DFT results

GGA-PBEsol gives Cu₂ZnGeTe₄ (C2, No. 5) a lattice constant a of 8.474 Å, a lattice constant b of 11.90 Å, a lattice constant c of 5.992 Å, a density of 6.025 g/cm³, a mean distance to the nearest neighbour of 2.562 Å and a mean distance from Zn to its 4 nearest neighbours of 2.620 Å. In the lab, Cu2ZnGeTe4 (stannite, I-42m) shows a density of 6.067 g/cm³ (300 K, X-ray).
GGA-PBEsol predicts that a (001) slab of AgCl (silver(I) chloride) (about 8 Å thick, with Na for the outermost Ag) has an ionization potential of 4.62 eV.